{"formula": "zinc-blende GaP", "sg": "F-43m", "case": "W on Ga's site, in its lowest form at each charge", "xc": "HSE06", "remark": "not checked against measurements", "(+1/0) charge transition level above the VBM at -1.5% hydrostatic volume change [eV]": 1.048, "(+1/0) charge transition level above the VBM at +1.5% hydrostatic volume change [eV]": 1.084, "defect level (+1/0) above Ev with -2% biaxial strain in the (001) plane, in the energetically preferred orientation [eV]": 0.922, "defect level (+1/0) above Ev with +2% biaxial strain in the (001) plane, in the energetically preferred orientation [eV]": 0.928, "(+1/0) charge transition level above the VBM at -1% strain under uniaxial stress along [110], most favorable defect orientation [eV]": 0.991, "(+1/0) charge transition level above the VBM at +1% strain under uniaxial stress along [110], most favorable defect orientation [eV]": 1.034}
{"formula": "α-quartz GeO2", "sg": "P3121, #152", "case": "F dopant on an O site, charge-state-specific ground-state geometry", "xc": "HSE06", "remark": "not checked against measurements", "(+1/-1) charge transition level above the VBM at -1.5% hydrostatic volume change [eV]": 4.261, "(+1/-1) charge transition level above the VBM at +1.5% hydrostatic volume change [eV]": 4.253, "(+1/-1) charge transition level above the VBM at -2% biaxial strain in the (001) plane [eV]": 4.284, "(+1/-1) charge transition level above the VBM at +2% biaxial strain in the (001) plane [eV]": 4.212, "(+1/-1) charge transition level above the VBM at -1% strain under uniaxial stress along [100], most favorable defect orientation [eV]": 4.266, "(+1/-1) charge transition level above the VBM at +1% strain under uniaxial stress along [100], most favorable defect orientation [eV]": 4.248}
{"formula": "hexagonal GaN", "case": "Al dopant on a Ga site neighboring a F dopant on a N site, charge-state-specific ground-state geometry", "xc": "HSE06", "remark": "its two charges lie on unlike sites or axes; not checked against measurements", "(+2/0) charge transition level above the VBM at -1.5% hydrostatic volume change [eV]": 2.566, "(+2/0) charge transition level above the VBM at +1.5% hydrostatic volume change [eV]": 2.595, "(+2/0) charge transition level above the VBM at +2% biaxial strain in the (001) plane [eV]": 2.616, "(+2/0) charge transition level above the VBM at -1% strain under uniaxial stress along [100], most favorable defect orientation [eV]": 2.469, "(+2/0) charge transition level above the VBM at +1% strain under uniaxial stress along [100], most favorable defect orientation [eV]": 2.557}
{"formula": "diamond cubic Si", "sg": "Fd-3m", "case": "interstitial F next to interstitial O, in its lowest form at each charge", "xc": "HSE06", "(+1/-1) charge transition level above the VBM at -1.5% hydrostatic volume change [eV]": 0.703, "(+1/-1) charge transition level above the VBM at +1.5% hydrostatic volume change [eV]": 0.770, "defect level (+1/-1) above Ev with -2% biaxial strain in the (001) plane, in the energetically preferred orientation [eV]": 0.595, "defect level (+1/-1) above Ev with +2% biaxial strain in the (001) plane, in the energetically preferred orientation [eV]": 0.632, "(+1/-1) charge transition level above the VBM at -1% strain under uniaxial stress along [110], most favorable defect orientation [eV]": 0.657, "(+1/-1) charge transition level above the VBM at +1% strain under uniaxial stress along [110], most favorable defect orientation [eV]": 0.714}
{"formula": "β-Ga2O3", "case": "Ge dopant on a Ga site neighboring an O interstitial, charge-state-specific ground-state geometry", "xc": "HSE06", "remark": "the pair may not be bound; the supercell may bias an open shell's anisotropy; its two charges lie on unlike sites or axes; not checked against measurements", "(+2/+1) charge transition level above the VBM at -1.5% hydrostatic volume change [eV]": 1.159, "(+2/+1) charge transition level above the VBM at +1.5% hydrostatic volume change [eV]": 1.224, "(+2/+1) charge transition level above the VBM at -2% biaxial strain in the (001) plane [eV]": 1.141, "(+2/+1) charge transition level above the VBM at +2% biaxial strain in the (001) plane [eV]": 1.118, "thermodynamic transition level ε(+2/+1) relative to the valence band maximum, uniaxial stress along [100] giving -1% strain [eV]": 1.150, "thermodynamic transition level ε(+2/+1) relative to the valence band maximum, uniaxial stress along [100] giving +1% strain [eV]": 1.230}
{"formula": "monoclinic HfO2", "sg": "P21/c, #14", "case": "C dopant on an O site neighboring Cu at an interstitial site, charge-state-specific ground-state geometry", "xc": "HSE06", "remark": "the supercell may bias an open shell's anisotropy; not checked against measurements", "(0/-1) charge transition level above the VBM at -1.5% hydrostatic volume change [eV]": 2.921, "(0/-1) charge transition level above the VBM at +1.5% hydrostatic volume change [eV]": 2.859, "(0/-1) charge transition level above the VBM at -2% biaxial strain in the (001) plane [eV]": 3.009, "(0/-1) charge transition level above the VBM at +2% biaxial strain in the (001) plane [eV]": 2.835, "thermodynamic transition level ε(0/-1) relative to the valence band maximum, uniaxial stress along [100] giving -1% strain [eV]": 2.945, "thermodynamic transition level ε(0/-1) relative to the valence band maximum, uniaxial stress along [100] giving +1% strain [eV]": 2.815}
{"formula": "α-Al2O3", "sg": "R-3c", "case": "Si on Al's site next to a vacancy of Al, in its lowest form at each charge", "xc": "HSE06", "remark": "the supercell may bias an open shell's anisotropy; not checked against measurements", "(-1/-2) charge transition level above the VBM at -1.5% hydrostatic volume change [eV]": 1.597, "(-1/-2) charge transition level above the VBM at +1.5% hydrostatic volume change [eV]": 1.567, "(-1/-2) charge transition level above the VBM at -2% biaxial strain in the (001) plane [eV]": 1.555, "(-1/-2) charge transition level above the VBM at +2% biaxial strain in the (001) plane [eV]": 1.413, "(-1/-2) charge transition level above the VBM at -1% strain under uniaxial stress along [100], most favorable defect orientation [eV]": 1.587, "(-1/-2) charge transition level above the VBM at +1% strain under uniaxial stress along [100], most favorable defect orientation [eV]": 1.561}
{"formula": "β-Si3N4", "sg": "P63/m, #176", "case": "B dopant on a Si site neighboring Si on the N site, charge-state-specific ground-state geometry", "xc": "HSE06", "remark": "the supercell may bias an open shell's anisotropy; not checked against measurements", "(+2/+1) charge transition level above the VBM at -1.5% hydrostatic volume change [eV]": 1.564, "(+2/+1) charge transition level above the VBM at +1.5% hydrostatic volume change [eV]": 1.487, "(+2/+1) charge transition level above the VBM at -2% biaxial strain in the (001) plane [eV]": 1.731, "(+2/+1) charge transition level above the VBM at +2% biaxial strain in the (001) plane [eV]": 1.343, "(+2/+1) charge transition level above the VBM at -1% strain under uniaxial stress along [100], most favorable defect orientation [eV]": 1.657, "(+2/+1) charge transition level above the VBM at +1% strain under uniaxial stress along [100], most favorable defect orientation [eV]": 1.552}